## Mg2CoCu3 (R-3m)
PBEsol results
energy of formation: -0.02 eV/atom

## CaHfPt<sub>2</sub> (P4/mmm, #123)
PET-OMat-S (machine-learned potential) results
energy of formation: -1.04 eV/atom